First-principles data

When LiScNiSi (space group F-43m) (-1.2% biaxial strain in the (001) plane) is calculated with Hartree-Fock (remark: without LO-TO splitting), the highest zone-center phonon frequency is 442 cm⁻¹.
We ran HSE06 on Rh2ZnGe (space group P4/mmm) (remark: without LO-TO splitting) and found that its highest zone-center phonon frequency is 239 cm⁻¹.
We ran PET-OMat-S (machine-learned potential) on NiBi2 (space group C2/m) (+2.4% uniaxial strain along [001]) (remark: without LO-TO splitting) and found that its highest zone-center phonon frequency is 202 cm⁻¹.
We ran r2SCAN on NiCuAl (space group Amm2) (on the lattice of NiCuGa) (remark: without LO-TO splitting) and found that its highest zone-center phonon frequency is 374 cm⁻¹.
We ran PET-OMat-S (machine-learned potential) on Ni3Sn (space group Pm-3m) (on the lattice of Ni3Ga) (remark: without LO-TO splitting) and found that its highest zone-center phonon frequency is 325 cm⁻¹.
We ran PBEsol on Cu2ZnGeTe4 (space group I-4) (-2% uniaxial strain along [100]) (remark: without LO-TO splitting) and found that its highest zone-center phonon frequency is 213 cm⁻¹.
We ran MACE-MPA-0 (machine-learned potential) on TiNbTa4 (space group F-43m) (remark: without LO-TO splitting) and found that its highest zone-center phonon frequency is 197 cm⁻¹.
We ran Stillinger-Weber (force field) on Cd5HgS2Te4 (space group P3m1) (remark: without LO-TO splitting) and found that its highest zone-center phonon frequency is 343 cm⁻¹.
We ran r2SCAN on HfRu2Si2 (space group I4/mmm) (remark: without LO-TO splitting) and found that its highest zone-center phonon frequency is 520 cm⁻¹.
We ran PET-OMat-S (machine-learned potential) on Ta2WMo2C5 (space group P3m1) (remark: without LO-TO splitting) and found that its highest zone-center phonon frequency is 702 cm⁻¹.
When HgBe2S2Te (space group P3m1) is calculated with PET-MAD-S 1.6 (machine-learned potential) (remark: without LO-TO splitting), the highest zone-center phonon frequency is 655 cm⁻¹.
We ran PBEsol on Fe3Co4Ge (space group P4/mmm) (at 2 GPa) (remark: without LO-TO splitting) and found that its highest zone-center phonon frequency is 308 cm⁻¹.